* Mo [Im$\bar{3}$m], ordered alloy with phosphorus at a site fraction x = 1/16 on the molybdenum sublattice, neutral Mo$_{15}$P supercell, space group Pm-3m: r²SCAN (remark: good to about 1 Å³) volume change per P atom relative to the pure host -4.5 Å³
* amorphous In$_2$O$_3$ (a-In$_2$O$_3$), In atom (bonded to 4 O at 2.02 to 2.13 Å), defect-free, melt-quenched sample 6: HSE06 on r²SCAN geometries (remark: such values missed their lab check, which had only other elements; a learned potential made the glass) ¹¹⁵In C_Q 183 MHz
* conversion of Al(CH₃CH(CH₂)CH₃)2* and RuCl₄* into Al(CH₃CH(CH₂)CH₃)2Cl* and RuCl₃* on aluminum/ruthenium-terminated RuAl(110): rev-vdW-DF2 r(Ru···Cl) of the scissile bond in the transition structure 3.01 Å, Al-Cl bond length in the transition state (forming bond) 2.64 Å, imaginary frequency of the transition state (magnitude, rigid slab) 130 cm⁻¹, net Bader charge on the adsorbate in the activated complex -1.30 e, zero-point energy contribution to the forward activation barrier -0.02 eV
* reaction Ni(acac)2(g) + 3 O2(g) → Ni(s) + 10 CO(g) + 7 H2(g), acac: acetylacetonate: r²SCAN+rVV10//rev-vdW-DF2 (remark: this method missed its lab check, putting depositions too far uphill) reaction energy without zero-point or thermal corrections 3.39 eV, Gibbs free energy of reaction at 200 °C and 1 bar partial pressure of each gas -7.45 eV, Gibbs free energy of reaction at 300 °C and 1 bar partial pressure of each gas -9.30 eV, Gibbs free energy of reaction at 400 °C and 1 bar partial pressure of each gas -11.17 eV
* a-InGaZnO$_4$ obtained at a quenching rate of 3 K ps⁻¹, O atom (bonded to 2 Ga and 1 Zn; to 1 In, 2 Ga and 1 Zn without the defect; 2.53 Å from the defect) at an O vacancy (charge +2; the missing O was bonded to 1 Ga and 2 Zn; nearest metals Zn at 2.1 Å, Ga at 2.1 Å, Zn at 2.9 Å, In at 2.9 Å and Ga at 3.1 Å): r²SCAN (remark: such values missed their lab check; a learned potential made the glass; includes a lasting rearrangement of the glass) C_Q (e²qQ/h) of ¹⁷O 6.56 MHz, asymmetry parameter of the nuclear quadrupole interaction 0.50
* bare rutile GeO$_2$(110), ordered monolayer of the phosphonic acid C10H6F17O3P (R-PO(OH)2 → RPO3H* + H*, R = 1H,1H,2H,2H-perfluorodecyl, H* on a surface anion), Γ = 2.24 molecules nm⁻², 2/cell: optB88-vdW on rev-vdW-DF2 geometries (remark: this kind of calculation missed its lab check; sensitive to the slab's thickness; such changes were mostly too negative; protons moved, so the layer isn't quite the equation's product) ΔΦ (vacuum level shift, no band bending) -0.85 eV
* bare anatase TiO2(101), C atom (bonded to 3 H and Al; one of 2 alike) of intact adsorbed AlMe3, coverage 0.86 per nm²: PBEsol ΔSCF on r²SCAN+rVV10 geometries (remark: not checked against measurements) C 1s binding energy shift relative to C bonded to 3 H and Al in gas-phase trimethylaluminum -1.44 eV
* gas-phase silylation Ru(acac)2(CO)2 + SiH2Cl2 → Ru(SiHCl2)(acac)(CO)2 + Hacac, Hacac: acetylacetone (enol), acac: acetylacetonate: r²SCAN-D4//ωB97X-D3(BJ) (remark: not checked against measurements; part of the path wasn't followed, so the barrier may be higher) 298 K activation enthalpy for the singlet channel measured from the separated-reactant asymptote 72.6 kJ mol⁻¹